Simulation summary

Crystal & Case & Functional & Remark & Result \\
\hline
reaction Cu(hfac)(cod)* + H* → Cu(cod)* + Hhfac* on Cu(111) & Hhfac: hexafluoroacetylacetone (enol), cod: 1,5-cyclooctadiene, hfac: hexafluoroacetylacetonate & rev-vdW-DF2 & DFT didn't follow the whole path & Cu-O distance in the transition state (breaking bond) 2.11 Å; O-H distance in the transition state (forming bond) 1.36 Å; magnitude of the transition state's imaginary frequency (rigid slab) 1157 cm-1; net Bader charge on the adsorbate in the transition state -0.15 e; zero-point correction to the forward barrier -0.12 eV \\
reaction Cu(hfac)2* → Cu(hfac)* + hfac* on Al-terminated θ-CuAl2(001) precovered with 3.8 CH3 per nm² & 1.83 nm² cell, hfac: hexafluoroacetylacetonate & rev-vdW-DF2 & the saddle has no imaginary mode on a rigid slab; the surface itself rearranges; the search may have missed a lower arrangement of the layer & Cu-O distance in the transition state (breaking bond) 3.05 Å; net Bader charge on the adsorbate in the transition state -5.12 e; zero-point correction to the forward barrier -0.01 eV \\